isolated Mo_ad on Cu(111) (biaxial tension, ε = 3%) / r2SCAN+rVV10 / closest Cu separation at the energetically most favourable adsorption site 2.57 angstrom / had at the global-minimum site (zero at the clean surface's outermost atom) 2.05 angstrom / Bader charge q in the most favorable site 0.38 e / absolute Hirshfeld spin moment of the adatom at its most stable site 4.27 Bohr magnetons / hcp-hollow energy minus fcc-hollow energy 0.013 eV